Simulation summary

[r2SCAN] spinel Ni2GeO4(100) (remark: with the H2O and NH3 split): adsorption energy of H2O on a metal or metalloid ion less that of NH3 = -0.26 eV
[r2SCAN] SrZrO3 in Pnma, (001) surface (remark: with the H2O and NH3 split): adsorption energy of H2O on a metal or metalloid ion less that of NH3 = -0.83 eV
[r2SCAN+U] monoclinic Na4CoO3(001) in No. 9 (remark: with the H2O and NH3 split): adsorption energy of H2O on a metal or metalloid ion less that of NH3 = -1.03 eV
[r2SCAN] orthorhombic Bi2TeO6(131) in No. 64 (remark: with the H2O and NH3 split): adsorption energy of H2O on a metal or metalloid ion less that of NH3 = -0.34 eV